* Zr$_2$CoNiPb$_2$ (space group P$\bar{4}$m2): r2SCAN bulk modulus 116 GPa
* Ca$_2$Ni$_2$Cu (space group Immm): SevenNet-l3i5 (machine-learned potential) bulk modulus 65 GPa
* Mn$_3$Pb (space group P6$_3$/mmc), P = 2 GPa: PBEsol bulk modulus 144 GPa
* NiSn (space group C2/m): MACE-MPA-0 (machine-learned potential) bulk modulus 113 GPa